Simulation summary

| crystal | space group | case | theory | minimum Cd–O interatomic distance in charge state +1 [Å] | magnitude of the Cd displacement from its lattice site for defect charge +1 [Å] | minimum Cd–O interatomic distance in charge state 0 [Å] | magnitude of the Cd displacement from its lattice site for defect charge 0 [Å] | minimum Cd–O interatomic distance in charge state -3 [Å] | magnitude of the Cd displacement from its lattice site for defect charge -3 [Å] |
|---|---|---|---|---|---|---|---|---|---|
| rhombohedral yttrium oxyfluoride | R-3m | Cd-for-Y substitution (Cd_Y) | DFT (r2SCAN) | 2.14 | 0.44 | 2.27 | 0.03 | 2.49 | 0.50 |